Simulation summary

Calculations on MgAgAs-type ErPdSb with r2SCAN meta-GGA yield a mean atomic volume of 23.1 A^3/atom. With r2SCAN+U, we obtain for CsPu(AsO4)2 in P-3 a mean atomic volume of 18.8 A^3/atom. With r2SCAN+rVV10, we obtain for NaAgSnCl4 in Imma a mean atomic volume of 26.6 A^3/atom. With r2SCAN meta-GGA, we obtain for HfNbMo in I4mm a mean atomic volume of 18.3 A^3/atom.